Simulation summary

Calculations on C14H18Ag2Cl4N2 (space group C2/m) (+1.5% equibiaxial strain in (001)) with DFT-LDA yield a calculated energy band gap of 0.8 eV.